crystal; space group; method; bulk modulus [GPa]
Co2SbAs; P-6m2; r²SCAN+rVV10; 163
TiPt8; I4/mmm, No. 139; r2SCAN; 266
HgIn2SnS6; I41/amd, No. 141; r²SCAN+rVV10; 58
Co2Ni2Cu; I4/mmm, No. 139; r2SCAN; 208
CaLuYO4; Pnma, No. 62; r2SCAN; 143
Sc2Hf5NbN8; P4/mmm, No. 123; r2SCAN; 269
Li3Mn2N2; Pmma, No. 51; r2SCAN; 69
CdAlO2; R-3m, No. 166; r²SCAN+U; 151